gas-phase oxidative addition of CH$_{3}$CH$_{2}$I at the iridium complex Ir(acac)(cod) to form Ir(C$_{2}$H$_{5}$)(acac)(cod)I, acac: acetylacetonate, cod: 1,5-cyclooctadiene | ωB97M-V//ωB97X-D3(BJ) | Eckart-barrier tunneling enhancement factor at the highest saddle point at 100 °C 1.1 | Eckart-barrier tunneling enhancement factor at the highest saddle point at 200 °C 1.1 | Eckart-barrier tunneling enhancement factor at the highest saddle point at 300 °C 1 | Eckart-barrier tunneling enhancement factor at the highest saddle point at 400 °C 1
gas-phase reaction MoF$_{6}$ + PH$_{3}$ → Mo(PH$_{2}$)F$_{5}$ + HF | ωB97M-V//ωB97X-D3(BJ) | Eckart-barrier tunneling enhancement factor at the highest saddle point at 100 °C 2.7 | Eckart-barrier tunneling enhancement factor at the highest saddle point at 200 °C 1.8 | Eckart-barrier tunneling enhancement factor at the highest saddle point at 300 °C 1.5 | Eckart-barrier tunneling enhancement factor at the highest saddle point at 400 °C 1.3
gas-phase reaction GeH$_{4}$ + H$_{2}$O$_{2}$ → GeH$_{3}$OOH + H$_{2}$ | ωB97M-V//ωB97X-D3(BJ) | Eckart-barrier tunneling enhancement factor at the highest saddle point at 100 °C 4.2 | Eckart-barrier tunneling enhancement factor at the highest saddle point at 200 °C 2.2 | Eckart-barrier tunneling enhancement factor at the highest saddle point at 300 °C 1.7 | Eckart-barrier tunneling enhancement factor at the highest saddle point at 400 °C 1.4
gas-phase reaction Ga(C$_{2}$H$_{5}$)F$_{2}$ + HF → GaF$_{3}$ + C$_{2}$H$_{6}$ | ωB97M-V//ωB97X-D3(BJ) | Eckart-barrier tunneling enhancement factor at the highest saddle point at 100 °C 2.6 | Eckart-barrier tunneling enhancement factor at the highest saddle point at 200 °C 1.8 | Eckart-barrier tunneling enhancement factor at the highest saddle point at 300 °C 1.5 | Eckart-barrier tunneling enhancement factor at the highest saddle point at 400 °C 1.3
addition channel of the gas-phase CrO$_{2}$Cl$_{2}$ + SiH$_{2}$Cl$_{2}$ reaction leading to CrO(SiH$_{2}$ClO)Cl$_{3}$ | ωB97M-V//ωB97X-D3(BJ) | Eckart-barrier tunneling enhancement factor at the highest saddle point at 100 °C 1 | Eckart-barrier tunneling enhancement factor at the highest saddle point at 200 °C 1 | Eckart-barrier tunneling enhancement factor at the highest saddle point at 300 °C 1 | Eckart-barrier tunneling enhancement factor at the highest saddle point at 400 °C 1
gas-phase reaction Ta(CH$_{3}$)$_{3}$Cl$_{2}$ + CH$_{3}$OH → Ta(CH$_{3}$O)(CH$_{3}$)$_{3}$Cl + HCl | ωB97M-V//ωB97X-D3(BJ) | Eckart-barrier tunneling enhancement factor at the highest saddle point at 100 °C 1.4 | Eckart-barrier tunneling enhancement factor at the highest saddle point at 200 °C 1.2 | Eckart-barrier tunneling enhancement factor at the highest saddle point at 300 °C 1.2 | Eckart-barrier tunneling enhancement factor at the highest saddle point at 400 °C 1.1
reaction of PtCl2(CO)2 with Si2Cl6 to form Pt(SiCl3)Cl(CO)2 and SiCl4 in the gas phase | ωB97M-V//ωB97X-D3(BJ) | Eckart-barrier tunneling enhancement factor at the highest saddle point at 100 °C 1 | Eckart-barrier tunneling enhancement factor at the highest saddle point at 200 °C 1 | Eckart-barrier tunneling enhancement factor at the highest saddle point at 300 °C 1 | Eckart-barrier tunneling enhancement factor at the highest saddle point at 400 °C 1
the gas-phase ligand exchange SiH2(OCH3)2 + BH3 → SiH3OCH3 + BH2OCH3 | ωB97M-V//ωB97X-D3(BJ) | Eckart-barrier tunneling enhancement factor at the highest saddle point at 100 °C 1 | Eckart-barrier tunneling enhancement factor at the highest saddle point at 200 °C 1 | Eckart-barrier tunneling enhancement factor at the highest saddle point at 300 °C 1 | Eckart-barrier tunneling enhancement factor at the highest saddle point at 400 °C 1
gas-phase reaction SiBr$_{2}$(NH$_{2}$)$_{2}$ + NH$_{3}$ → SiBr(NH$_{2}$)$_{3}$ + HBr | ωB97M-V//ωB97X-D3(BJ) | Eckart-barrier tunneling enhancement factor at the highest saddle point at 100 °C 1 | Eckart-barrier tunneling enhancement factor at the highest saddle point at 200 °C 1 | Eckart-barrier tunneling enhancement factor at the highest saddle point at 300 °C 1 | Eckart-barrier tunneling enhancement factor at the highest saddle point at 400 °C 1
gas-phase ligand-exchange reaction GeH$_{4}$ + BCl$_{3}$ → GeH$_{3}$Cl + BHCl$_{2}$ | ωB97M-V//ωB97X-D3(BJ) | Eckart-barrier tunneling enhancement factor at the highest saddle point at 100 °C 1.1 | Eckart-barrier tunneling enhancement factor at the highest saddle point at 200 °C 1 | Eckart-barrier tunneling enhancement factor at the highest saddle point at 300 °C 1 | Eckart-barrier tunneling enhancement factor at the highest saddle point at 400 °C 1
gas-phase abstraction ScCp2Cl + SiCl3 → ScCp2 + SiCl4 | ωB97M-V//ωB97X-D3(BJ) | Eckart-barrier tunneling enhancement factor at the highest saddle point at 100 °C 1 | Eckart-barrier tunneling enhancement factor at the highest saddle point at 200 °C 1 | Eckart-barrier tunneling enhancement factor at the highest saddle point at 300 °C 1 | Eckart-barrier tunneling enhancement factor at the highest saddle point at 400 °C 1
gas-phase protolytic ligand exchange SiH(CH$_{3}$)$_{2}$(N(CH$_{3}$)$_{2}$) + H$_{2}$ → SiH$_{2}$(CH$_{3}$)(N(CH$_{3}$)$_{2}$) + CH$_{4}$ | ωB97M-V//ωB97X-D3(BJ) | Eckart-barrier tunneling enhancement factor at the highest saddle point at 100 °C 7.5 | Eckart-barrier tunneling enhancement factor at the highest saddle point at 200 °C 2.8 | Eckart-barrier tunneling enhancement factor at the highest saddle point at 300 °C 1.9 | Eckart-barrier tunneling enhancement factor at the highest saddle point at 400 °C 1.6
the gas-phase ligand exchange W(CH3)F5 + Al(CH3)3 → W(CH3)2F4 + Al(CH3)2F | ωB97M-V//ωB97X-D3(BJ) (ωB97X-V for some structures) | Eckart-barrier tunneling enhancement factor at the highest saddle point at 100 °C 1 | Eckart-barrier tunneling enhancement factor at the highest saddle point at 200 °C 1 | Eckart-barrier tunneling enhancement factor at the highest saddle point at 300 °C 1 | Eckart-barrier tunneling enhancement factor at the highest saddle point at 400 °C 1
the gas-phase oxygen transfer MoCp(CO)(NO) + N2O → MoOCp(CO)(NO) + N2 | ωB97M-V//ωB97X-D3(BJ) (ωB97X-V for some structures) | Eckart-barrier tunneling enhancement factor at the highest saddle point at 100 °C 1 | Eckart-barrier tunneling enhancement factor at the highest saddle point at 200 °C 1 | Eckart-barrier tunneling enhancement factor at the highest saddle point at 300 °C 1 | Eckart-barrier tunneling enhancement factor at the highest saddle point at 400 °C 1
gas-phase protolysis MnCp2 + HBr → MnCpBr + CpH | ωB97M-V//ωB97X-D3(BJ) | Eckart-barrier tunneling enhancement factor at the highest saddle point at 100 °C 1 | Eckart-barrier tunneling enhancement factor at the highest saddle point at 200 °C 1 | Eckart-barrier tunneling enhancement factor at the highest saddle point at 300 °C 1 | Eckart-barrier tunneling enhancement factor at the highest saddle point at 400 °C 1
W(OH)Cl4 + H2O → W(OH)2Cl3 + HCl (gas-phase protonolysis) | ωB97M-V//ωB97X-D3(BJ) | Eckart-barrier tunneling enhancement factor at the highest saddle point at 100 °C 1.2 | Eckart-barrier tunneling enhancement factor at the highest saddle point at 200 °C 1.1 | Eckart-barrier tunneling enhancement factor at the highest saddle point at 300 °C 1.1 | Eckart-barrier tunneling enhancement factor at the highest saddle point at 400 °C 1.1